Within ωB97M-V/SMD//B3LYP-D4 with no outer waters, [CdF3(H2O)2]⁻(aq) (distorted trigonal bipyramidal, singlet) is found to have a smallest Wiberg bond order among the Cd–F bonds of 0.13, a largest Cd–F Wiberg bond order of 0.17, a minimum Cd–water Wiberg bond order of 0.06 and a largest Wiberg index between cadmium and any aqua ligand of 0.09.